DFT results

| Crystal | Symmetry | System | Functional | Remark | Result |
|---|---|---|---|---|---|
| anion-doped polar o-HfO₂ with 3.12% of the anion sites occupied by N and 1.56% of the O sites vacant as charge compensation | - | epitaxially constrained to the polar phase's -2% biaxially strained (001) plane, in its own most stable orientation, Hf₃₂O₆₁N₂ cell | r2SCAN+rVV10 | - | mean q_B(Hf) 2.71 e; mean q_B(O) -1.37 e; mean q_B(N) -1.74 e |
| a-InGaZnO (In:Ga:Zn = 4:2:3) | - | O atom (bonded to 1 In, 1 Ga and 1 Zn; to 2 In and 1 Ga without the defect; 3.21 Å from the defect) at interstitial H (charge -1; as a hydroxyl; nearest metals Zn at 2.4 Å, In at 2.7 Å, In at 2.8 Å, In at 2.8 Å and Ga at 3.4 Å) | HSE06 on r2SCAN geometries | such values missed their lab check; a learned potential made the glass; it may ionize in a larger cell; metals trap two of the electrons, and in HSE06 such forms are almost never as stable as charge +1; includes a lasting rearrangement of the glass; the sign means little, as η is near 1 | C_Q(¹⁷O) 4.22 MHz |
| [Ti(C₁₀H₁₄N₂O₈)(H₂O)₂]²⁺ dissolved in water | - | dodecahedral, singlet, ligand bound by 2 amine N and 4 carboxyl O, protonated at carboxyl O ×2; ligand, in any protonation state: ethylenediaminetetraacetate | B3LYP-D4/C-PCM with no outer waters | - | O–H bond length for the most positively charged H 0.980 Å; vibrational zero-point energy 831.3 kJ/mol; co-ordination number of the titanium centre 8 |
| SiHSiH adsorbed on the Ir (100) facet | - | - | rev-vdW-DF2 | some starts fell apart, so it may be short-lived | minimum adsorbate–surface Si–Ir distance 2.39 Å; Si–H bond distance in the adsorbate 1.50 Å; Si–Si bond length in the adsorbate 2.33 Å |
| the reaction CH2CHNH2* → CHCHNH2* + H* on Al-terminated NiAl(100) | - | - | optB88-vdW//rev-vdW-DF2 | not checked against measurements | energy of reaction with all species adsorbed separately -0.27 eV |
| Mo diffusion along the Ir(111)/O-terminated α-quartz SiO₂(0001) coincidence interface | - | 13:4 heterointerface supercell, azimuthal angle 13.9°, misfit strain of -0.4% and -0.4% accommodated in SiO₂ | RPBE | the same calculation in r2SCAN missed its lab check; an idealized interface | E(substitutional Mo) − E(most stable Mo state there) 0.00 eV; relative stability of the Mo_Ir–V_Ir pair (energy above the most stable Mo state there) 0.28 eV |
| α-Al₂O₃ | - | vanadium-for-Al substitution, charge +1, spin 1/2, about C1 symmetry, nucleus: O with 3 Al at 1.87 to 2.01 Å and 1 V at 1.88 Å, 1.88 Å from the atom with the most spin | HSE06 hybrid DFT | - | ¹⁷O HFC principal value A_ii (lowest in magnitude) 6.39 MHz; ¹⁷O A-tensor eigenvalue of intermediate magnitude -9.75 MHz; ¹⁷O HFC principal value A_ii (greatest in magnitude) 10.3 MHz; core-polarisation term of the isotropic ¹⁷O HFCC 1.26 MHz |
| amorphous HfSiO₄ network | - | reaction Si-O + CH3OH → Si-OCH3 + H-O of one molecule with one Si-O bond, molecule placed beside a representative 1.66 Å Si–O bond prior to reaction, attacked Si with 4 O neighbours, leaving O with 1 Si and 2 Hf at 100°, 101° to the bond | r2SCAN+rVV10 | a learned potential made the glass; other bonds change too | partial charge of the attacked silicon from Bader analysis 3.22 e; leaving O Bader charge -1.44 e; Bader charge on the O atom of the molecule -1.24 e; QTAIM charge of the transferred H atom 0.66 e |
| AlH₂ adsorbed on Al-terminated Al₃Ta(110) precovered with 17.9 Ta per nm² | - | cell cross-section 1.4 nm^2 | rev-vdW-DF2 | this method missed its lab check on clean surfaces; an adsorbed state may be short-lived | formation energy relative to Al(s) and H₂(g) -2.24 eV; change in adsorbate binding energy from the clean surface (positive = weakened, negative = strengthened) -2.10 eV |
| diamond cubic Si | Fd-3m | Ge on Si's site next to Te on Si's site, net spin 0 μB at charge +2 and 1 μB at charge +1 | DD-r2SCAN | such values missed their lab check | vertical PL energy, conduction band electron captured by the defect at q = +2 0.43 eV; vertical photoionization energy for electron emission from charge state +1 0.49 eV; vertical emission energy for recombination of a valence band hole with the defect in charge state +1 0.66 eV; vertical photoionisation energy for hole release from charge state +2 0.72 eV |
| 2H-MoS₂ (P63/mmc) with a substitutional Se_S density of 7.7×10²⁰ cm⁻³ (2.08% of the S sublattice) | - | layered bulk, neutral dopants in a periodic supercell, undoped r2SCAN+rVV10 lattice parameters, without SOC | LAK on r2SCAN+rVV10 geometries | not checked against measurements | CB velocity ratio (doped/undoped, corrected for zone folding, at the E_F expected for 1 e⁻ per dopant) 1.03; spectral weight retained by the unfolded CB at the energy that one electron per dopant would fill it to 99 %; Se contribution to the conduction band at the energy reached by filling it with one electron per dopant 0.7 %; conduction-band character from the original atom on the dopant site before substitution, at the one-electron-per-dopant Fermi level 0.6 % |
| Al | Fm3̄m, No. 225 | O adatom on the (111) surface, non-reconstructed (332) vicinal, 13.1 Å terraces separated by close-packed type-B steps with triangular microfacets, O at the step in 2-fold coordination with edge Al, O–O spacing 8.5 Å along the step | DFT (PBEsol) | not checked against measurements; on a coarse k-mesh; may be a saddle | relative energy ΔE with respect to the preferred site at the step 0.27 eV |